Calculated properties

The removal of one surface atom as IrI3(g) on I adsorbed on clean Ir(111), coverage 11.8 nm⁻² (0.76 nm² supercell) was studied in rev-vdW-DF2//r2SCAN+rVV10 (remark: not checked against measurements; a rebuilt layer, which a real surface needn't reach; an upper bound), where its energy required for removal at the least strongly held site found, any ligands being taken from the surface equals 3.07 eV.
Within ωB97M-V/SMD//B3LYP-D4, the second transition state in the aqueous cleavage of the Ge-O bond of Ge(OH)3-OGe(OH)3 (a cluster model of GeO2) by HF2⁻ (3 further explicit waters, etchant at 1 mol/L, associative path; at this point: H transfer) is found to have a Ge-O WBO (bond to leaving group) of 0.46, an IAO charge on the central Ge atom of 1.77 e and a leaving-oxygen IAO charge of -0.84 e.
Within r2SCAN+rVV10, one CO molecule in hydrogenated amorphous silicon carbonitride (SiCN:H) with 21% H (modelled as Si46N32C26H28) (at one cell's lowest site, centred 2.35 Å from the nearest atom of the undisturbed glass, closest contact C to H 2.28 Å, at rest) (remark: the glass is a bond-switching model; for the intact gas, which may also react with the glass) is found to have an overall charge on the molecule by Bader partitioning of -0.05 e, a bond distance within the molecule of 1.139 angstrom, a greatest distance moved by any atom of the glass of 0.13 angstrom and a host strain energy of 0.03 eV.
Within r2SCAN+rVV10 + transition-state theory with a kT/h prefactor, Si dangling bond (two Si and one O back bonds) near the interface of Hf0.5Zr0.5O2 on Si(001) with a SiO2 interlayer (0.6 Å into the Si from interface 1, the upper (001) face of Si against SiO2, total charge 0, reaction: Si• + H2 → Si-H + H) (remark: one path at one site in one model; the released atom ends up bonded, not free; the same calculation in HSE06 missed its lab check) is found to have a lg(kf/s⁻¹), ZPE-corrected, at 125 °C of 3.8, a lg(kf/s⁻¹), ZPE-corrected, at 400 °C of 7.7, a log10 k_−1 (k_−1 in s⁻¹, reverse step, ZPE-corrected) at 125 °C of 6.2 and a log10 k_−1 (k_−1 in s⁻¹, reverse step, ZPE-corrected) at 400 °C of 9.2.
Within r2SCAN+rVV10, CO on an initially clean (100) surface of TiN (adsorbed as the whole molecule, 0.86 per square nanometre) (remark: the program warned about an electronic state) is found to have a shortest C-Ti bond length between adsorbate and surface of 2.14 angstrom and a largest change in d(C–O) from the free to the adsorbed molecule of 0.018 angstrom.
A surface Ru atom (bonded to 6 Al and 4 Ru, and to 2 C of the adsorbate; 0.2 Å above the adsorbate-free surface's top heavy atom) beside intact adsorbed Mo(CO)6 on clean RuAl(110) (at a coverage of 1.00/nm²) was studied in r2SCAN on r2SCAN+rVV10 geometries (remark: at best metastable, as a reacted form is lower), where its ground-state Bader charge of Ru equals -1.09 e and its Ru Bader charge (core-hole state, incl. hole charge) equals -1.06 e.
the surface reaction CNH_ads → NH_ads + C_ads over Ru(0001) was studied in r2SCAN+rVV10//rev-vdW-DF2 (remark: not checked against measurements), where its energy of reaction with all species adsorbed separately equals -1.12 eV.
the Be–I pair (neutral atoms, isolated) (for the lowest state found, signed by the polarity of the iodine end) was studied in scalar-relativistic r2SCAN, where its μ at 1.6 Å separation equals 1.54 D, its μ at 1.8 Å separation equals 0.96 D and its μ at 2 Å separation equals 0.21 D.